Computed values

InGaZnO4 (amorphous, quench rate = 270 K/ps), O atom (neighbours Zn at 1.85 Å (which has 4 O), Ga at 2.05 Å (6 O), In at 2.07 Å (6 O), Zn at 2.10 Å (6 O); H at 2.22 Å; 2.22 Å from the defect) at interstitial H (charge -1; as H on metal; nearest metals Ga at 1.5 Å, Zn at 2.5 Å, In at 2.6 Å, Zn at 2.9 Å and In at 3.3 Å)
functional: LAK on r²SCAN geometries
remark: such values missed their lab check; a learned potential made the glass; usually not the lowest form at this charge
¹⁷O QCC (C_Q): 1.83 MHz
electric field gradient asymmetry parameter: 0.55